W3Ba6O14 (space group P3) / OFR2 / density of states within about 0.4 eV of the Fermi level 0.591 states/eV per atom
Ti4FeCo3 (space group I4/mmm), I4/mmm order with 42% unlike pairs / DFT (r2SCAN) / density of states within about 0.4 eV of the Fermi level 0.555 states/eV per atom / spin polarisation near the Fermi level 60.48 % / largest spin moment on one atom 1.269 μB
W2Al2O7 (space group C2/m), with the lattice vectors of Al2Hf2O7 / DFT (PBEsol) / density of states within about 0.4 eV of the Fermi level 0.513 states/eV per atom
pyrite-type PdSe2 / optB88-vdW / density of states within about 0.4 eV of the Fermi level 0.552 states/eV per atom
Hf3Ta4TiSi4 (space group Amm2), -2% biaxial strain in the (001) plane / DFT (PBEsol) / density of states within about 0.4 eV of the Fermi level 0.533 states/eV per atom / energy relative to the unstrained cell 16.31 meV/atom / mean in-plane stress, positive in tension -8.210 GPa
VNiO4 (space group P2/c), 6 GPa / DFT (PBEsol) / density of states within about 0.4 eV of the Fermi level 0.446 states/eV per atom / spin polarisation near the Fermi level 29.46 % / largest spin moment on one atom 0.526 μB
Sn6Cu3Ag2Fe (space group P3m1) / DFT (r2SCAN) / density of states within about 0.4 eV of the Fermi level 0.418 states/eV per atom / spin polarisation near the Fermi level -16.49 % / largest spin moment on one atom 2.618 μB
Sn4S4SeTe3 (space group P3m1), under biaxial strain of -1% in the (0001) plane / HSE06+D3(BJ) / density of states within about 0.4 eV of the Fermi level 0.187 states/eV per atom
ordered Zr0.5Ti0.5Si2 (space group P-1), [100]–[010] shear strain: +1.5% / DFT (PBEsol) / density of states within about 0.4 eV of the Fermi level 0.288 states/eV per atom / energy relative to the unstrained cell 0.954 meV/atom / shear stress 1.368 GPa
FeSn2 (space group Fddd), no spin / DFT (LDA) / density of states within about 0.4 eV of the Fermi level 1.033 states/eV per atom
RuRh2In3 (space group P4/mmm) / DFT (PBEsol) (remark: doubtful: the average over energy may be far from the value at the Fermi level itself, and can even change the other way) / density of states within about 0.4 eV of the Fermi level 0.457 states/eV per atom
CuMn7O8 (space group P4/mmm) / DFT (r2SCAN) (remark: not the ground state) / density of states within about 0.4 eV of the Fermi level 0.230 states/eV per atom / spin polarisation near the Fermi level 77.28 % / shear modulus (Hill average) 47.77 GPa / Young's modulus (Hill average) 130.6 GPa / elastic constant C11 230.9 GPa / elastic constant C12 175.2 GPa
V2KBr6 (space group P-31m), ferromagnetic configuration / vdW-DF-cx / density of states within about 0.4 eV of the Fermi level 0.696 states/eV per atom / spin polarisation near the Fermi level 100 % / largest spin moment on one atom 2.485 μB
In4GaAlN3As3 (space group Cm), at 10 GPa / DFT (r2SCAN) / density of states within about 0.4 eV of the Fermi level 0.132 states/eV per atom
Co12MoTaTi2 (space group Fmm2), 2.5 GPa / DFT (r2SCAN) (remark: doubtful) / density of states within about 0.4 eV of the Fermi level 0.963 states/eV per atom / spin polarisation near the Fermi level -50.21 % / largest spin moment on one atom 1.362 μB
GaBAl3O8 (space group Cm) / LAK (remark: doubtful: the average over energy may be far from the value at the Fermi level itself, and can even change the other way) / density of states within about 0.4 eV of the Fermi level 0.398 states/eV per atom
Ni9PtPd2 (space group P4/mmm) / r2SCAN+rVV10 / density of states within about 0.4 eV of the Fermi level 1.173 states/eV per atom / spin polarisation near the Fermi level -73.17 % / largest spin moment on one atom 0.841 μB
VTiO4 (space group I41md) / DFT (r2SCAN) / density of states within about 0.4 eV of the Fermi level 0.285 states/eV per atom / spin polarisation near the Fermi level 99.85 % / largest spin moment on one atom 1.055 μB
Pd7Mn3 (space group C2/m), without spin polarization / DFT (PBEsol) / density of states within about 0.4 eV of the Fermi level 1.670 states/eV per atom
TaNiF6 (space group P4/mmm), ordered P4/mmm structure with 67% unlike-atom pairs / PBEsol+U / density of states within about 0.4 eV of the Fermi level 0.350 states/eV per atom / spin polarisation near the Fermi level 20.12 % / largest spin moment on one atom 1.808 μB
Ru3AgNi2Pt2 (space group I4mm) / hybrid DFT (HSE06) / density of states within about 0.4 eV of the Fermi level 1.043 states/eV per atom
Mn2IrCo2CuAl2 (space group P-4m2), P-4m2 order with 67% unlike pairs / vdW-DF2 / density of states within about 0.4 eV of the Fermi level 0.626 states/eV per atom / spin polarisation near the Fermi level 28.17 % / largest spin moment on one atom 2.896 μB
4Hb-TaS2, -1.5% strain applied along the [1-100] axis / r2SCAN+rVV10 / density of states within about 0.4 eV of the Fermi level 0.495 states/eV per atom
Ir2ZrSiGe (space group I4mm), with the lattice vectors of ZrNi2SiGe / DFT (r2SCAN) / density of states within about 0.4 eV of the Fermi level 0.297 states/eV per atom